DFT results

Al2AgTi [I-4m2], neutral N interstitial defect, 36-atom supercell, elemental reference states by DFT-PBEsol → E_f -1.74 eV
Al3AgSc4 [Pmmm], neutral Al on the Sc site (next to 8 Al), 32-atom supercell, elemental reference states by SevenNet-l3i5 (machine-learned potential) → E_f 0.49 eV
Co10HfLa [Pmmm], neutral vacancy on the Co sublattice (site 3 of 5), 24-atom supercell, elemental reference states by DFT-PBEsol → E_f 1.17 eV
GaIn6PAs6 [Imm2], neutral vacancy on the As sublattice (site 1 of 6), 28-atom supercell, elemental reference states by DFT-HSE06 (remark: doubtful: it includes the strain energy of another functional's geometry) → E_f 2.86 eV
In2AuPd5 [I4/mmm], neutral In on the Pd site (next to 4 In and 8 Pd), 32-atom supercell, elemental reference states by DFT-HSE06 (remark: doubtful: it includes the strain energy of another functional's geometry) → E_f -0.90 eV
Ba3AuGa [Fmmm], neutral Ba vacancy (4-fold site), 30-atom cell, from the pure elements by DFT-PBEsol → E_f 1.23 eV
CrMnCsF6 [P312], neutral Li interstitial defect, 27-atom supercell, elemental reference states by DFT-PBEsol → E_f -0.97 eV
GaNi2Ca2C [Immm], neutral vacancy on the C sublattice, 24-atom supercell, elemental reference states by PET-OMAD-S (machine-learned potential) → E_f 0.74 eV
CaCo3B2 [P6/mmm], neutral C interstitial, 36-atom cell, from the pure elements by DFT (LDA) (remark: doubtful: it includes the strain energy of another functional's geometry) → E_f 1.49 eV
ScCu9Al2 [C2/m], neutral Cu vacancy (6-fold site), 36-atom cell, from the pure elements by DFT-r2SCAN → E_f 0.40 eV
In8P6AsSb [Amm2], neutral vacancy on the In sublattice (next to 4 P), 32-atom supercell, elemental reference states by DFT-PBEsol → E_f 4.00 eV
W3TaSe5Te3 [P3m1], neutral vacancy on the Se sublattice (site 2 of 5), 48-atom supercell, elemental reference states by DFT-r2SCAN (remark: doubtful: it includes the strain energy of another functional's geometry) → E_f 3.62 eV
WInO4 [Cmmm], neutral W vacancy, 24-atom cell, from the pure elements by DFT-r2SCAN → E_f 6.46 eV
Rb3NaRu2O8 [P-3m1], neutral O vacancy (2-fold site), 42-atom cell, from the pure elements by r2SCAN+D3(BJ)-ATM → E_f 2.30 eV
NbTa4Hf3C8 [P2/m], neutral vacancy on the C sublattice (next to 3 Hf and 3 Ta), 32-atom supercell, elemental reference states by DFT-r2SCAN → E_f 1.49 eV
AlScN2 [Pm], neutral vacancy on the N sublattice (site 5 of 8), 32-atom supercell, elemental reference states by r2SCAN+rVV10 (remark: doubtful: it includes the strain energy of another functional's geometry) → E_f 5.84 eV
Zn8SSe7 [R3m], neutral S on the Se site (site 1 of 7), 48-atom supercell, elemental reference states by vdW-DF-cx (remark: doubtful: it includes the strain energy of another functional's geometry) → E_f -0.44 eV
SnGeSi [I-4m2], neutral vacancy on the Si sublattice (next to 4 Ge), 30-atom supercell, elemental reference states by GAM (remark: doubtful: it includes the strain energy of another functional's geometry) → E_f 1.84 eV
CuK4RbSb2 [R-3m], neutral O interstitial defect, 32-atom supercell, elemental reference states by DFT-PBEsol → E_f -2.33 eV
Al3GaSb4 [I-42m], neutral vacancy on the Sb sublattice, 32-atom supercell, elemental reference states by MACE-MPA-0 (machine-learned potential) → E_f 2.98 eV
Fe3TiC [Pm-3m], neutral Ti on the Fe site, 35-atom supercell, elemental reference states by DFT-HSE06 (remark: doubtful: it includes the strain energy of another functional's geometry) → E_f -1.14 eV
CoFeLaB2 [I-4m2], neutral vacancy on the Fe sublattice, 25-atom supercell, elemental reference states by DFT-HSE06 (remark: doubtful: it includes the strain energy of another functional's geometry) → E_f 2.30 eV
Al2GaIn4As7 [R3m], neutral vacancy on the As sublattice (site 2 of 7), 42-atom supercell, elemental reference states by DFT (LDA) (remark: doubtful: it includes the strain energy of another functional's geometry) → E_f 2.99 eV
Ga2InP3 [R3], neutral P on the Ga site (site 1 of 2), 24-atom supercell, elemental reference states by DFT (LDA) (remark: doubtful: it includes the strain energy of another functional's geometry) → E_f 2.30 eV